Q: What does BLYP give for monoclinic BiCa$_{2}$Mg$_{2}$P$_{2}$SbSr$_{2}$ in Cm, #8?
A: The theoretical bandgap is 0.82 eV.

Task: estimate the PBEsol result for orthorhombic Rb$_{2}$Sb$_{2}$Si in Ibam, #72.
Answer: bulk modulus B 17 GPa

Q: What does r2SCAN give for Ba2TaSnO6 in P4/mmm?
A: The density of states within about 0.2 eV of the Fermi energy is 0.099 states/eV per atom.

Task: estimate the vdW-DF-C09 result for tetragonal AsGeNiZr in P4/nmm, #129 (8 GPa).
Answer: density of states within about 0.2 eV of the Fermi energy 0.696 states/eV per atom, spin polarization P close to the Fermi level -22.37 % and maximum spin magnetic moment on a single atom 0.161 Bohr magnetons

Task: estimate the r2SCAN result for orthorhombic NiRh$_{6}$V$_{5}$ in Immm, #71 (under uniaxial strain of -2% in the [100] direction).
Answer: density of states within about 0.4 eV of the Fermi energy 0.930 states/eV per atom, E(ε) − E(0) 2.868 meV atom⁻¹ and uniaxial stress (+ tensile, − compressive) -3.302 GPa

Task: estimate the PBEsol result for β-plutonium(III) oxide (under uniaxial strain of +2.4% in the [11-20] direction) (remark: doubtful).
Answer: theoretical bandgap 0.00 eV

Q: What does SCAN give for tetragonal CoNi in P4/nmm, #129 (remark: doubtful: it includes the strain energy of another functional's geometry)?
A: The formation energy per atom is -0.02 eV/atom.

Task: estimate the HSE06 result for orthorhombic Hf$_{3}$O$_{9}$Pb$_{2}$Sr in Cmmm, #65.
Answer: formation energy per atom -2.93 eV/atom